Simulation summary

strontium nitrate (Pa3̄, no. 205) was studied in derived from HSE06, and from the study of self-trapping (r2SCAN, with the carrier's self-interaction removed), with any spin-orbit correction, where its computed electron polaron level relative to the valence band maximum, with any spin-orbit correction to E_g equals 2.20 eV. SiBr3F (Pnma) was studied in derived from HSE06, and from the study of self-trapping (r2SCAN+rVV10, with the carrier's self-interaction removed), with any spin-orbit correction, where its computed electron polaron level relative to the valence band maximum, with any spin-orbit correction to E_g equals 3.04 eV. Within derived from HSE06, and from the study of self-trapping (r2SCAN, with the carrier's self-interaction removed), with any spin-orbit correction, zircon-type scandium vanadate is found to have a computed electron polaron level relative to the valence band maximum, with any spin-orbit correction to E_g of 3.13 eV. MgSr₂TeO₆ (C2/m, no. 12) was studied in derived from HSE06, and from the study of self-trapping (r2SCAN, with the carrier's self-interaction removed), with any spin-orbit correction, where its computed electron polaron level relative to the valence band maximum, with any spin-orbit correction to E_g equals 2.71 eV. Within derived from HSE06, and from the study of self-trapping (r2SCAN, with the carrier's self-interaction removed), with any spin-orbit correction, TiGeO₄ (Cmmm, no. 65) is found to have a computed electron polaron level relative to the valence band maximum, with any spin-orbit correction to E_g of 2.28 eV. Within derived from HSE06, and from the study of self-trapping (r2SCAN, with the carrier's self-interaction removed), with any spin-orbit correction, karrooite (MgTi2O5) (Cmcm) is found to have a computed electron polaron level relative to the valence band maximum, with any spin-orbit correction to E_g of 3.64 eV. hafnium titanate (P4̄2₁m, no. 113) was studied in derived from HSE06, and from the study of self-trapping (r2SCAN, with the carrier's self-interaction removed), with any spin-orbit correction, where its computed electron polaron level relative to the valence band maximum, with any spin-orbit correction to E_g equals 2.54 eV. TiZr₃Sr₄O₁₂ (P1̄, no. 2) was studied in derived from HSE06, and from the study of self-trapping (r2SCAN, with the carrier's self-interaction removed), with any spin-orbit correction, where its computed electron polaron level relative to the valence band maximum, with any spin-orbit correction to E_g equals 3.25 eV. Ti₃PbO₇ (P2₁/m, no. 11) was studied in derived from HSE06, and from the study of self-trapping (r2SCAN, with the carrier's self-interaction removed), with any spin-orbit correction, where its computed electron polaron level relative to the valence band maximum, with any spin-orbit correction to E_g equals 2.74 eV. Within derived from HSE06, and from the study of self-trapping (r2SCAN, with the carrier's self-interaction removed), with any spin-orbit correction, Sn₄TiZr₃O₁₂ (Pm, no. 6) is found to have a computed electron polaron level relative to the valence band maximum, with any spin-orbit correction to E_g of 1.94 eV. Within derived from HSE06, and from the study of self-trapping (r2SCAN, with the carrier's self-interaction removed), with any spin-orbit correction, scheelite-type CaMoO4 (I41/a) is found to have a computed electron polaron level relative to the valence band maximum, with any spin-orbit correction to E_g of 3.37 eV. Nb₂Ba₄O₉ (P6₃/m, no. 176) was studied in derived from HSE06, and from the study of self-trapping (r2SCAN, with the carrier's self-interaction removed), with any spin-orbit correction, where its computed electron polaron level relative to the valence band maximum, with any spin-orbit correction to E_g equals 3.34 eV.